Calculated properties

r2SCAN+rVV10 run on a-Ta2O5 slab with 4.7 surface OH per nm², reaction BuPO3H2 → O2P(OH)Bu* + H* (by O-H scission; BuPO3H2 = butylphosphonic acid), 1.27 nm² cell (remark: this method missed its lab check on barriers; one patch of a glass that a learned potential made; the slab has a lower form) finished: activation energy from the adsorbed state = 0.28 eV, apparent barrier (transition state vs. separated reactants) = -2.00 eV
ωB97M-V//ωB97X-D3(BJ) run on the gas-phase dissociation SnMeF⁺ → SnMe + F⁺ (remark: not checked against measurements) finished: 0 K dissociation energy = 13.83 eV
DD-r2SCAN + one-dimensional multiphonon theory with HSE06 coupling run on alpha-aluminum oxide, O interstitial (O_i), net spin 0 μB at charge 0 and 1 μB at charge -1 (remark: a lower electronic state was found; one charge is never the lowest (negative U); other routes probably dominate; such values missed their lab check badly, and real capture can be far faster) finished: hole-capture cross section of the -1 charge state at room temperature, direct multiphonon process = 2.8e-21 cm²
CCSD(T)//ωB97X-D3(BJ) run on gas-phase dissociation F2 → F + F, parent molecule: fluorine (remark: not checked against measurements) finished: 0 K bond dissociation energy = 1.52 eV
harmonic transition-state theory on rev-vdW-DF2 run on bond scission of adsorbed CH2NH2 that gives CH2NH* and H* on rhodium (111) (remark: this method missed its lab check on barriers) finished: log10 of the forward rate coefficient in s⁻¹ at 200 °C = 1.1, log10 of the forward rate coefficient in s⁻¹ at 300 °C = 3.2, log10 of the forward rate coefficient in s⁻¹ at 400 °C = 4.6, base-10 logarithm of the per-site reverse rate constant in s⁻¹ at 300 °C and unit coverages = 2.5
ωB97M-V//ωB97X-D3(BJ) run on the gas-phase ion-pair formation e⁻ + Mg(NH2)(NEt2) → Mg(NH2)⁻ + NEt2⁺ (rearranged) + e⁻ (remark: not checked against measurements) finished: thermochemical reaction threshold ΔE(0 K) = 7.11 eV
LC-ωPBE-D3(BJ)/SMD//B3LYP-D4 run on reaction between HCl and Y(OH)2(OYCl2(H2O))(H2O) in water yielding YCl3(H2O) and Y(OH)3(H2O), undissociated molecules at 1 mol/L in pure water, no explicit solvent (remark: checked against only a few measurements) finished: reaction Gibbs energy Δ_rG at 25 °C = -16.6 kJ mol⁻¹
r2SCAN+rVV10 run on free-standing wz-GaN(0001) (bulk space group P6_3mc, thickness of 2 cation layers), 2×2 cell, with 3 × (F⁻ added on the positive face and H⁺ added on the negative face) per 35 Å² cell (remark: not checked against measurements) finished: cation sublattice layer spacing L1–L2 (L1 at the positive face of the polarization P) = 2.587 Å
LAK on r2SCAN geometries run on InGaZnO4 in a low-density amorphous state at 4.75 g/cm³, In atom (with a share of the trapped electrons; neighbours O at 2.10, 2.14 and 2.21 Å; nearest metal Zn at 2.63 Å; 4.96 Å from the defect) at interstitial H (charge -1; as a hydroxyl; nearest metals Zn at 2.4 Å, In at 2.7 Å, Ga at 3.0 Å, Zn at 3.4 Å and Zn at 4.0 Å) (remark: such values missed their lab check, which had only other elements; a learned potential made the glass; metals trap two of the electrons, and in HSE06 such forms are almost never as stable as charge +1; includes a lasting rearrangement of the glass) finished: ¹¹⁵In C_Q = -332 MHz, electric-field-gradient (EFG) asymmetry η = 0.23
RPBE//r2SCAN+rVV10 run on bare MgO(100), etch step NF3(g) → F (on 1 Mg) + NF2 (on 3 Mg and 1 O) (NF3 breaking its N-F bond), 1.41 nm² cell (remark: not checked against measurements) finished: binding energy of the reactant to the surface (negative if bound) = 0.15 eV, product energy relative to the separated reactants = -0.15 eV
CCSD(T)//ωB97X-D3(BJ) run on gas-phase dissociative ionization e⁻ + Ir(MeCp) → Ir + MeCp⁺ + 2 e⁻ (remark: not checked against measurements; includes a large, rough spin-orbit shift; a ground state's spin is unsure) finished: thermochemical reaction threshold ΔE(0 K) = 11.09 eV
RPBE ΔSCF on r2SCAN+rVV10 geometries run on bare Mo(110), C atom (bonded to 3 H and C; one of 2 alike) of intact adsorbed iPrOH, coverage 0.89 per nm² (remark: not checked against measurements; the hole is probably overscreened in this small cell) finished: core-level C 1s binding-energy shift (relative to C bonded to 3 H and C in gaseous iPrOH, after adding the adsorbate-free surface's work function) = -0.52 eV
HSE06 hybrid DFT run on monoclinic hafnia, migration of the He interstitial, path: the lowest for long-range travel within one plane, charge 0 (remark: not checked against measurements) finished: diffusion barrier = 1.69 eV, migration volume ΔV_m = ∂E_m/∂P = 4.8 Å³, strain derivative of the migration barrier for biaxial strain in the (001) plane (tensile positive) = -92 meV/%, dE_m/dε (uniaxial stress ∥ [100], tensile ε > 0) = -53 meV/%
ωB97M-V//r2SCAN+rVV10 run on amorphous HfOF2, reaction Hf(CH3)3* + F* + Al(CH3)3(g) → Hf(CH3)4* + AlF(CH3)2(g) at a top Hf atom (originally bonded to 6 F), 1.39 nm² cell (remark: not checked against measurements; one site of one small amorphous model) finished: energy of reaction for ligand uptake = 0.40 eV
optB88-vdW//rev-vdW-DF2 run on SiH2Cl2* → SiH2Cl* + Cl* on Si-terminated CoSi2(111) with 16.1 Si/nm² preadsorbed, 1.12 nm² cell (remark: not checked against measurements) finished: ΔE_r (each adsorbed species calculated separately) = -0.84 eV
r2SCAN+rVV10 run on bare (110) facet of NiAl, etch step SF6(g) → 2 F (each on 1 Al) + SF4 (on 1 Ni), where the SF4 is held only through its F, with no bond from its S to the surface (SF6 breaking its S-F bond), 0.92 nm² cell (remark: a structure isn't fully relaxed) finished: zero-point vibrational energy correction to the barrier from the adsorbed state = -0.10 eV, ZPVE correction to the saddle-point energy relative to isolated reactants = -0.10 eV